Computed values

clean a-InGaZnO4 slab, O atom (in CHO2; bonded to C, and to In of the surface) of reacted HCOOH (split into CHO2 (on In and Zn) and H (on O)), coverage 0.86 per nm² by HSE06 ΔSCF on r2SCAN+rVV10 geometries (remark: its lab check passed, but had no case like this; one small patch, and a learned potential made the glass; other products may be lower) → O 1s BE (vs. E_vac of the adsorbate-free surface, one-point calibration to experiment) 538.24 eV, EB(O 1s) − EB(substrate O 1s) 2.20 eV
amorphous oxide with a metal composition of In:Ga:Zn = 10:1:1, In atom (bonded to 5 O; 3.78 Å from the defect) at an O vacancy (charge 0; the missing O was bonded to 3 In; nearest metals In at 1.9 Å, In at 2.0 Å, In at 2.3 Å, In at 3.5 Å and In at 3.8 Å) by HSE06 on r2SCAN geometries (remark: such values missed their lab check, which had only other elements; a learned potential made the glass; it may ionize in a larger cell) → ¹¹⁵In C_Q 239 MHz
the gas-phase reaction InMe3 + H2O → InMe2(OH) + CH4 by CCSD(T)//PBE0-D3(BJ) (remark: not checked against measurements) → ΔH_298K for the reaction -69.5 kJ mol⁻¹
bcc Mo(110) / 14.2 O atoms per nm² / bcc W(110) junction, listed from the bottom up, strained by up to 0.3%, close-packed rows parallel by PBEsol (remark: the same calculation in r2SCAN missed its lab check; an idealized interface) → work of separation W_sep at the weakest plane 1.78 J/m2
AlN [P63mc], ordered alloy with Fe on 1 of 8 Al sites, wurtzite structure, neutral Al7FeN8 cell of symmetry P3m1, in shear on (10-10) along [-12-10], other stresses relaxed by PBEsol (remark: not checked against measurements; earlier instabilities weren't tested) → τ_ideal (true shear stress, first peak) 15.6 GPa, engineering shear strain γm corresponding to the stress maximum 21 %, solute-induced relative change in the ideal shear strength (ISS) of the host -7.1 %
product complex of the vapor-phase ligand redistribution TaBr5 + Al(C2H5)3 → Ta(C2H5)Br4 + Al(C2H5)2Br, singlet by r2SCAN-D4//ωB97X-D3(BJ) (remark: not checked against measurements) → enthalpy relative to the separated reactants at 298 K -110.7 kJ mol⁻¹
native-oxide model for ruthenium consisting of a disordered RuO2 layer on Ru(0001) with 3.8 OH per square nanometre, reaction Ru(tmm)(CO)3 → Ru(tmm)(CO)2* + CO (Ru(tmm)(CO)3 = tricarbonyl(trimethylenemethane)ruthenium) at a full inhibitor layer of bis(dimethylamino)dimethylsilane (bound by SiMe2(NMe2)2 + H* → SiC4H12N* + C2H7N; 1.9 per nm²), less one molecule per cell,, 1.57 nm² cell by r2SCAN+rVV10 (remark: an unconfirmed saddle; one patch of a glass that a learned potential made) → d(Ru–O) of the reacting pair at the TS 2.51 angstrom, d(Ru–C) of the reacting pair at the TS 2.45 angstrom
bare Ru(0001) surface, reaction [C6H6N]* + Ru(cymene)(chd) → [C6H6N]Ru(cymene)* + chd (Ru(cymene)(chd) = (1,3-cyclohexadiene)(p-cymene)ruthenium) at a full inhibitor layer of aniline (bound by aniline → C6H6N* + ½ H2; 1.9 per nm²), 1.57 nm² cell, gas at 10 Pa by transition-state theory on r2SCAN+rVV10 (remark: not checked against measurements; a spectator ligand has slipped on or left its metal; from a constrained structure, not a true saddle; with estimated vibrations) → log10 of the net rate per site in s⁻¹ at 150 °C, for this reaction in the absence of competing ones -14.3, log10 of the net rate per site in s⁻¹ at 250 °C, for this reaction in the absence of competing ones -12.1, log10 of the net rate per site in s⁻¹ at 350 °C, for this reaction in the absence of competing ones -10.6
TiCl4 adsorbed on the bare a-Al2O3 surface (a = amorphous), coverage 0.90 per nm², reacted: split into TiCl3 (on Al and O) and Cl (on Al), 1 Ti-Cl bond opened by r2SCAN+rVV10 (remark: not checked against measurements; one small patch, and a learned potential made the glass; other products may be lower) → E_ads for reactive adsorption from the gas phase (negative if exothermic) -3.07 eV
bond scission of adsorbed Al(CH3)F that gives Al(CH3)* and F* on rhodium (111) by optB88-vdW//rev-vdW-DF2 (remark: this method puts whole depositions too far uphill) → surface reaction energy ΔE, each adsorbate in its own cell 1.34 eV
single Mo adatom on Ga-substituted Cu(100) (Ga in 1/4 of the top layer) by r2SCAN+rVV10 (remark: the adatom is metastable, as it's lower once it enters or rearranges the surface; the added element's arrangement is assumed) → place-exchange energy with a surface atom -0.784 eV
isolated Cs atom on a suspended pristine 1H-MoSe2 monolayer, where it lands, in a periodic sheet of 81 atoms by r2SCAN+rVV10 (remark: the spin state depends on the k-mesh) → highest occupied level relative to vacuum on the atom side -2.93 eV, bottom empty electronic level, measured from the vacuum level on the side where the atom sits -2.85 eV